Calculated properties

When an O atom (bonded to 1 Ga and 3 Zn; 3.90 Å from the defect) at interstitial H (charge +1; as a hydroxyl; nearest metals Zn at 2.3 Å, Zn at 2.4 Å, Ga at 2.6 Å, Zn at 2.7 Å and Zn at 3.1 Å) in a-GaZnO (Ga:Zn = 1:2) is calculated with r2SCAN meta-GGA (remark: such values missed their lab check; a learned potential made the glass; includes a lasting rearrangement of the glass; the sign means little, as η is near 1), the C_Q (e²qQ/h) of ¹⁷O is -3.05 MHz and the quadrupolar asymmetry parameter η_Q is 0.95.
We ran r2SCAN+rVV10 on a Si atom (in Cl3Si; bonded to 3 Cl, and to Ge of the surface; one of 2 alike) of the adsorbed product of the step Si2Cl6 → SiCl3* + SiCl3* (SiCl3 = trichlorosilyl) on bare (100)-oriented germanium surface with asymmetric dimers in a primitive (2×2) pattern (adsorbed at a surface density of 0.78 × 10¹⁴ per cm²) (remark: the product may have lower forms) and found that its Si-Cl bond length (min) is 2.04 Å, its largest bond length d(Si–Cl) is 2.06 Å, its Si–Ge bond length to the surface is 2.37 Å and its height relative to the topmost heavy atom of the surface before adsorption is 1.8 Å.
When substitutional Y on the Hf site paired with interstitial Li in monoclinic HfO2 in P21/c (charge 0, atom: O with 1 Li at 1.97 Å, 3 Hf at 2.17 to 2.27 Å and 1 Y at 2.38 Å, 2.0 Å from the defect) is calculated with HSE06 ΔSCF on r2SCAN geometries (remark: such values missed their lab check), the O 1s binding energy shift with respect to the corresponding site in the pristine bulk is -0.10 eV and the O 1s BE shift referenced to the mean over O sites in the pristine host is 0.16 eV.
We ran r2SCAN meta-GGA on an added Hf atom in a-W36Si14N50 (optimized from starting points in the largest free-volume pockets, avg. over sites) (remark: a learned potential made the glass) and found that its Bader effective charge of Hf at the easiest hop's saddle, positive for electron loss is 2.14 e, its V_B(Hf) at the TS of the lowest-E_a hop is 12.7 Å³, its magnetic moment of Hf at the easiest hop's saddle is 0 Bohr magnetons and its first-neighbor distance of Hf at the saddle of the hop with the lowest activation energy is 2.07 Å.
When the Cu_Al substitutional defect at the NiAl(110)/Ru(0001) coincidence-lattice interface (preferred site, one solute per 0.93 nm², interface cell of 8:15 surface cells, relative rotation 30°, strain applied to Ru -0.2% and -2.2%) is calculated with r2SCAN meta-GGA (remark: an idealized interface, with no sites tried inside the Ru), the nearest Ni neighbor distance of the Cu solute is 2.50 Å, the nearest Al neighbor distance of the Cu solute is 2.61 Å, the Bader partial charge of the Cu impurity atom is -0.20 e and the Voronoi cell volume of the Cu solute is 12.0 Å³.
We ran binary-encounter-Bethe (BEB) theory on G0W0 levels//ωB97X-D3(BJ) on gaseous Bi(OMe)2 (name: dimethoxobismuth) (remark: this method missed its lab check) and found that its peak total electron-impact ionisation cross-section is 14.7 Å².
We ran PW6B95-D3(BJ)//ωB97X-D3(BJ) on the abstraction reaction Pt(CH3)2(CO)2 + CH3 → Pt(CH2)(CH3)(CO)2 + CH4 in the gas phase (remark: the same calculation in ωB97M-V missed its lab check on transition metals' reaction enthalpies) and found that its H(products) − H(reactants) at 298 K is -34.7 kJ mol⁻¹.
When the aqueous cleavage of the Si-As bond of SiH2(OH)-AsH2 (a cluster model of arsenic-doped silicon) by acid hydrolysis with H3O⁺ (extra explicit waters: 3, etchant: 1 M, mechanism: associative) is calculated with LC-ωPBE-D3(BJ)/SMD//B3LYP-D4 (remark: this method missed its lab check; the change with temperature is unreliable; probably too high, as the hydronium must stay beside the bond), the log10 of the Eyring rate constant per bond (s⁻¹) at 80 °C and 1 M etchant is -0.1 and the log10 of the Eyring rate constant per bond (s⁻¹) at 160 °C and 1 M etchant is 0.5.
When an O atom (bonded to 2 In and 1 Ga; 3.65 Å from the defect) at interstitial H (charge -1; as a hydroxyl; nearest metals Ga at 2.4 Å, In at 2.5 Å, Ga at 2.5 Å, Zn at 2.6 Å and Zn at 2.6 Å) in amorphous mixed oxide of indium, gallium and zinc in the atomic proportions 5:1:6 is calculated with r2SCAN meta-GGA (remark: not checked against measurements; a learned potential made the glass; it may ionize in a larger cell; metals trap two of the electrons, and in HSE06 such forms are almost never as stable as charge +1; includes a lasting rearrangement of the glass; without the cell's charged background, about 0.2 eV higher per unit of positive charge; with the core hole its sign may differ), the O 1s BE shift (initial state only) vs. mean O BE of the defect-free film is -0.12 eV and the ΔE_B(O 1s, initial state) with respect to the same site in the defect-free cell is -0.18 eV.
When a surface Ga atom (bonded to 3 O, and to S of the adsorbate; level with the adsorbate-free surface's top heavy atom; one of 2 alike) beside reacted H2S (split into SH (on Ga) and H (on O)) on beta-Ga2O3 (010) (clean surface) (adsorbed at a surface density of 0.73 × 10¹⁴ per cm²) is calculated with r2SCAN ΔSCF on r2SCAN+rVV10 geometries (remark: its lab check passed, but had no case like this; the surface is metastable, as it has a lower form; its calibration, in a metal, may not carry over; other products may be lower), the Ga 2p3/2 core ionization energy (relative to the vacuum level of the surface with no adsorbate, calibrated using one experimental peak) is 1123.05 eV.
When substitutional Bi on the Si site in low quartz (SiO2) (charge 0, spin 1/2, about C1 symmetry, nucleus: Si with 4 O at 1.60 to 1.62 Å, 4.27 Å from the atom with the most spin) is calculated with PBEsol on HSE06 geometries (remark: the isotropic part lacks core polarization), the Si-29 contact hyperfine constant is -13.3 MHz and the ²⁹Si anisotropic hyperfine parameter b (with A∥ = a + 2b) is -1.38 MHz.
We ran PBEsol on r2SCAN+rVV10 geometries on a zero-bias (short-circuit) capacitor with Rh(110) contacts on both faces of a P42/nmc HfO2(100) layer (8 cation planes, same lattice as the polar phase, pseudocubic indices, fourfold axis parallel to the film plane along the polar phase's long axis, fcc Rh electrodes strained onto the film, abrupt monodomain) (remark: not checked against measurements) and found that its magnitude of E_⊥ in the film is 0.9 MV/cm.
When CH3CCHCCH3(a) → CH3CCHCCH2(a) + H(a) on the Al-terminated (100) face of NiAl is calculated with harmonic transition-state theory on rev-vdW-DF2 (remark: this method missed its lab check on barriers), the log10 of the forward rate constant in s⁻¹ at 200 °C is 1.5, the log10 of the forward rate constant in s⁻¹ at 300 °C is 3.4, the log10 of the forward rate constant in s⁻¹ at 400 °C is 4.8 and the log10 k_b (s⁻¹ per site, unit coverages) at 300 °C is 4.0.
When cyclo[C(CH3)CH2CH2CHCH] adsorbed on Al-terminated D0₂₃-ZrAl3(110) is calculated with optB88-vdW//rev-vdW-DF2 (remark: the same calculation in rev-vdW-DF2 missed its lab check), the formation energy ΔE_f with respect to gaseous CH4 and H2 is 4.65 eV.
We ran ωB97M-V/C-PCM//B3LYP-D4 on the H3O⁺-promoted hydrolysis of the Si–N bond of the Si3N4 model cluster Si(NH2)3-NH2 in water (2 additional explicit H₂O, etchant at 1 mol L⁻¹, alternative pathway (associative) rather than the lowest found) (remark: this method missed its lab check; ωB97M-V's Si-N barriers are far below those from measured etch rates) and found that its Δ‡G at 25 °C (greatest increase from the reactants or any preceding local minimum) is 30.4 kJ mol⁻¹.
We ran transition-state theory with Eckart tunneling on ωB97M-V//ωB97X-D3(BJ) on gas-phase CH3OH activation by Pt(CH3)2(CO) through oxidative addition to yield PtH(CH3O)(CH3)2(CO) (remark: this method missed its lab check on rates; may be far slower at low pressure) and found that its log10 of the high-pressure-limit rate constant (cm³ molecule⁻¹ s⁻¹) at 100 °C is -29.8, its log10 of the high-pressure-limit rate constant (cm³ molecule⁻¹ s⁻¹) at 200 °C is -26.6, its log10 of the high-pressure-limit rate constant (cm³ molecule⁻¹ s⁻¹) at 300 °C is -24.4 and its log10 of the high-pressure-limit rate constant (cm³ molecule⁻¹ s⁻¹) at 400 °C is -22.9.
When vacancy-mediated migration of Ge in orthorhombic MoN in Pnma (substituting for Mo, with an Mo vacancy partner, cell setting b < c < a) is calculated with optB86b-vdW on r2SCAN geometries (remark: the same calculation in r2SCAN missed its lab check; the perfect host can distort, which makes this less sure; a structure wasn't relaxed in its final electronic state), the activation energy for diffusion with a frozen-in vacancy concentration is 2.09 eV.
We ran r2SCAN ΔSCF on r2SCAN+rVV10 geometries on an O atom (bonded to C and Al; accepting an H bond from N) of intact adsorbed AlMe2(OiPr) on β-Si3N4(0001) carrying 6.0 F nm⁻² and 6.0 NH nm⁻² (adsorbed at a surface density of 0.67 × 10¹⁴ per cm²) (remark: its lab check passed, but had no case like this; at best metastable, as a reacted form is lower) and found that its O 1s core ionization energy (relative to the vacuum level of the surface with no adsorbate, calibrated using one experimental peak) is 535.79 eV.
We ran DD-PBE0 on HSE06 geometries on substitutional Co on the Si site in zinc-blende SiGe (an ordered alloy, charge -2, spin 3/2, about Td symmetry, nucleus: Si with 4 Ge at 2.39 to 2.41 Å, 3.92 Å from the atom with the most spin, mean of 12 alike) and found that its spin density integrated over the atom's Voronoi cell is 0.023 electrons.
When an N atom (bonded to 3 Ga at 1.92 to 1.93 Å; 2.2 Å from the defect's centre; 6.1 Å into the GaN from the interface at the N face (000-1) of GaN) at a Ga vacancy (charge 0; spin moment 3 μB; 6.1 Å into the GaN from the interface at the Ga face (0001) of GaN) in a stack of Al2O3/GaN(0001) is calculated with r2SCAN ΔSCF on HSE06 geometries (remark: atoms' shifts narrowly missed their lab check; one small model of the interface; the glass has partly ordered; the mean of any spin-split line), the ΔE_B(N 1s) with respect to the mean E_B inside the GaN without the defect is -1.21 eV.
We ran ωB97X-D3(BJ) on gaseous VHEt3⁺ (triplet, rearranged, cation of: triethylhydridovanadium) and found that its Hirshfeld charge on V is 0.38 e and its unpaired spin population on vanadium from Hirshfeld analysis is 1.94.
We ran PBEsol + non-self-consistent spin-orbit coupling on rescaled r2SCAN geometries on a freestanding 2.92 nm thick membrane with (110) surface orientation, made of cubic PtAl2 in Fm-3m (14-atomic-layer-thick film) and found that its Fermi-level DOS per atom is 0.391 states/(eV atom).
When a vacant oxygen site near the boundary between amorphous Al2O3 and the (-201) face of β-phase Ga2O3 (1.1 Å into the β-Ga2O3 from interface 1, at a site bonded to 3 Ga, Fermi level at the VBM of β-Ga2O3, against O2 molecules) is calculated with HISS (remark: one site in one model; not checked against measurements), the defect formation energy in charge state +1 is 1.97 eV and the defect formation energy in charge state 0 is 4.67 eV.
We ran r2SCAN-D4/SMD//B3LYP-D4 on the aqueous cleavage of the Si-O bond of Si(OH)3-OSO2OH (a cluster model of SiO2 in sulfuric acid) by HO2⁻ (keeping its O-O bond) (3 further explicit waters, etchant at 1 mol/L, an alternative to the lowest path found, associative path) (remark: this method missed its lab check) and found that its Δ‡G at 25 °C (greatest increase from the reactants or any preceding local minimum) is 43.5 kJ mol⁻¹.
We ran r2SCAN+rVV10 on hexagonal WS2 in P63/mmc (2H phase, stretched in the [10-10] direction, transverse and shear stresses relaxed) (remark: on a k-mesh that may miss the band edges) and found that its calculated band-gap energy at 27.5% tensile elongation is 0.48 eV and its calculated band-gap energy at 30% tensile elongation is 0.50 eV.
We ran r2SCAN+rVV10//rev-vdW-DF2 on the loss of one H atom from adsorbed CH3CH2OH to the Ir(111) surface, leaving CH3CH2O* and H*, at a CO precoverage of 7.8 per nm² (1.03 nm² of surface per periodic cell) (remark: the same calculation in rev-vdW-DF2 missed its lab check on clean surfaces' barriers; the layer rearranges into a higher form than its reference, and a lower one may exist; any barrier to entering the layer is left out) and found that its saddle-point energy with respect to the gaseous reactant is 0.00 eV.
We ran HSE06 on r2SCAN geometries on an H atom (neighbours Ga at 1.53 Å (which has 3 O); nearest O at 2.36 and 2.53 Å) at an O vacancy with one H 3.9 Å away (charge -1; as H on metal; the missing O was bonded to 2 In and 1 Ga; the metals nearest to the vacant site are In at 1.6 Å, In at 2.0 Å, In at 2.9 Å, In at 3.5 Å and Ga at 3.5 Å) in low-density amorphous InGaZnO4 (5.24 g/cm³) (remark: such values missed their lab check, which had only other elements; a learned potential made the glass; metals trap two of the electrons, and in HSE06 such forms are almost never as stable as charge +1) and found that its ²H quadrupolar coupling constant (C_Q) is 0.087 MHz and its quadrupolar asymmetry parameter η_Q is 0.09.
We ran rev-vdW-DF2 on the reaction Ru(PhEt)(chd)* + O* → Ru(chd)* + cyclo[C(CH2CH3)(O)CHCHCHCHCH]* on Ru(0001) precovered with 5.0 O per nm² (1.59 nm² cell, PhEt: ethylbenzene, chd: 1,3-cyclohexadiene) (remark: this method missed its lab check on clean surfaces' barriers; only an estimate, as no saddle converged) and found that its reaction barrier referenced to the separately adsorbed reactants is 2.39 eV.
When substitutional Hf on the Zr site paired with substitutional N on the O site in m-ZrO2 (charge +2, spin 1/2, on the O site with 3 Zr at a mean 2.09 Å, about C1 symmetry, nucleus: O with 1 N at 1.38 Å and 3 Zr at 2.29 to 2.31 Å, 1.38 Å from the atom with the most spin) is calculated with HSE06 hybrid DFT, the ¹⁷O isotropic hyperfine coupling constant is -13.4 MHz, the ¹⁷O anisotropic HFCC A_aniso (A∥ = A_iso + 2A_aniso) is -23.3 MHz, the eQV_zz/h at the ¹⁷O nucleus is -11.5 MHz, the electric field gradient asymmetry parameter is 0.48, the spin density integrated over the atom's Voronoi cell is 0.126 electrons and the s-orbital spin population in the atom's PAW sphere is 0.002 electrons.
When an O atom (bonded to 1 In and 2 Zn; 3.72 Å from the defect) at an O vacancy with one H 2.4 Å away (charge -1; as H on metal; the missing O was bonded to 2 In, 1 Ga and 1 Zn; the metals nearest to the vacant site are In at 1.7 Å, Ga at 1.9 Å, Zn at 2.3 Å, In at 2.6 Å and Zn at 3.4 Å) in amorphous mixed oxide of indium, gallium and zinc in the atomic proportions 1:3:6 is calculated with LAK on r2SCAN geometries (remark: such values missed their lab check; a learned potential made the glass; it may ionize in a larger cell; metals trap two of the electrons, and in HSE06 such forms are almost never as stable as charge +1), the C_Q (e²qQ/h) of ¹⁷O is 4.13 MHz.
When layered hexagonal (held flat) AlN with Mg on 8.33% of the cation sites and Si on 8.33% of the cation sites (clamped to the wurtzite phase's (0001) plane at +2% biaxial strain, one quasi-random Al40Mg4Si4N48 cell) is calculated with r2SCAN meta-GGA (remark: not checked against measurements), the unit-cell parameter a is 3.175 Å and the c is 4.307 Å.
We ran HSE06 hybrid DFT on a near-interface H interstitial at Si3N4 on GaN(1-100) (site in a-Si3N4 at 3.4 Å from interface no. 2, bound to 1 N in the +1 state and to 1 Si in the -1 state) (remark: one site in one model; the H stays a proton, with its electrons on the stack's own atoms; this method missed its lab check) and found that its isotropic Si-29 hyperfine coupling constant of the atom with the largest spin density, charge state 0 is -700.2 MHz.